Calculated properties

* AlTaO4 (space group Cmc21): PBE (remark: doubtful) hole effective mass mh* harmonically averaged over directions 1.385 m₀
* BiRbSe2 (space group #166): SCAN (remark: doubtful) hole effective mass mh* harmonically averaged over directions 0.817 m₀
* GeZnO2 (space group #156): LDA (remark: doubtful) hole effective mass mh* harmonically averaged over directions 0.643 m₀
* In3Sc2Y3N8 (space group #6), -1.5% uniaxial strain along [010]: PBE (remark: doubtful) hole effective mass mh* harmonically averaged over directions 1.603 m₀
* TaBiPb2O6 (space group #148): PBEsol (remark: doubtful) hole effective mass mh* harmonically averaged over directions 0.493 m₀
* Cu4SiCS6 (space group #5): PBE hole effective mass mh* harmonically averaged over directions 0.677 m₀
* ordered In0.75Ga0.25Se (space group #156), +1% uniaxial strain along [0001]: LDA hole effective mass mh* harmonically averaged over directions 0.115 m₀, energy difference ΔE with respect to the unstrained lattice 0.267 meV atom⁻¹, uniaxial stress (+ tensile, − compressive) 0.302 GPa
* BiSc2SbSe4Te2, 2D sheet, +2% biaxial strain in its plane: r²SCAN hole effective mass mh* harmonically averaged over directions 0.425 m₀
* Ti3SrCa2O9 (space group #38): PBEsol hole effective mass mh* harmonically averaged over directions 1.194 m₀
* rutile magnesium fluoride: PW91 hole effective mass mh* harmonically averaged over directions 3.211 m₀
* Tl3AsSe3 (thallium arsenic selenide) (space group #160): GLLB-SC (remark: doubtful) hole effective mass mh* harmonically averaged over directions 0.487 m₀
* Lu2Si2O7 (lutetium pyrosilicate) (space group #227), -0.5% uniaxial strain along [110]: MS2 (remark: doubtful) hole effective mass mh* harmonically averaged over directions 1.332 m₀
* BiKF4 (space group #166): LDA (remark: doubtful) hole effective mass mh* harmonically averaged over directions 4.427 m₀
* Hf2TiO6 (space group #21): r²SCAN (remark: doubtful) hole effective mass mh* harmonically averaged over directions 2.026 m₀
* antifluorite potassium selenide, +3% biaxial strain in the (001) plane, other dimensions held: PBEsol (remark: doubtful) hole effective mass mh* harmonically averaged over directions 2.926 m₀
* MgGeO2 (space group #36): vdW-DF-cx hole effective mass mh* harmonically averaged over directions 0.899 m₀
* SrZrO3 (strontium zirconate) (space group #221), on the lattice of SrTiO3: optB88-vdW (remark: doubtful) hole effective mass mh* harmonically averaged over directions 0.575 m₀
* ordered Rb0.5K0.5NbO3 (space group #123), +1.6% uniaxial strain along [001], other dimensions held: r²SCAN (remark: doubtful) hole effective mass mh* harmonically averaged over directions 1.485 m₀
* BaCu2O2 (space group I41/amd), -3% biaxial strain in the (100) plane: PW91 hole effective mass mh* harmonically averaged over directions 0.811 m₀
* ordered Mg0.5Cd0.5SnO3 (space group #146): r²SCAN hole effective mass mh* harmonically averaged over directions 2.288 m₀
* Ti2HfPb3O9 (space group #8): LAK hole effective mass mh* harmonically averaged over directions 0.573 m₀
* ZrGeSiO6 (space group #3): PBEsol (remark: doubtful) hole effective mass mh* harmonically averaged over directions 2.527 m₀
* CdSnSi2O7 (space group C2), +0.75% biaxial strain in the (001) plane: PBE hole effective mass mh* harmonically averaged over directions 1.944 m₀, energy difference ΔE with respect to the unstrained lattice 0.743 meV atom⁻¹, ⟨σ∥⟩ (tension positive) 1.468 GPa
* Pb2HfTiO6 (space group P4mm): PBE hole effective mass mh* harmonically averaged over directions 0.562 m₀, Voigt–Reuss–Hill shear modulus 44.04 GPa, E_VRH 115.2 GPa, elastic stiffness coefficient c11 242.8 GPa, elastic stiffness coefficient c12 74.46 GPa
* Zn2HgBeTe4 (space group #5): PBE hole effective mass mh* harmonically averaged over directions 0.200 m₀
* SnZrCs4I12 (space group #166), +2.25% biaxial strain in the (11-20) plane: rev-vdW-DF2 hole effective mass mh* harmonically averaged over directions 1.035 m₀
* Sc2GeSb2S7 (space group #164): rev-vdW-DF2 hole effective mass mh* harmonically averaged over directions 0.736 m₀
* AlAuCl4 (space group #12), at 3 GPa: PBE+D3(BJ) (remark: doubtful) hole effective mass mh* harmonically averaged over directions 2.496 m₀
* Al3PAs2 (space group #156): PBEsol hole effective mass mh* harmonically averaged over directions 0.255 m₀, Voigt–Reuss–Hill shear modulus 41.71 GPa, E_VRH 105.8 GPa, elastic stiffness coefficient c11 139.8 GPa, elastic stiffness coefficient c12 48.76 GPa
* LaTaO4 (lanthanum tantalate) (space group #13), +1% uniaxial strain along [001]: WC hole effective mass mh* harmonically averaged over directions 1.886 m₀, energy difference ΔE with respect to the unstrained lattice 0.765 meV atom⁻¹, uniaxial stress (+ tensile, − compressive) 1.812 GPa
* HfZr3O8 (space group Amm2), +2.25% uniaxial strain along [010], other dimensions held: PBE (remark: doubtful) hole effective mass mh* harmonically averaged over directions 1.472 m₀
* CrWO6 (space group #35), +5.4% shear strain between [010] and [001]: PBE (remark: doubtful) hole effective mass mh* harmonically averaged over directions 1.845 m₀